First-principles data

| formula | space group | method | remark | energy relative to the composition-weighted average of La2W3O12 and Lu2W3O12 in their C2/c forms [meV atom⁻¹] |
|---|---|---|---|---|
| lanthanum lutetium tungsten oxide LaLuW3O12 | Cc, no. 9 | B1WC | doubtful: it includes the strain energy of another functional's geometry | 9.554 |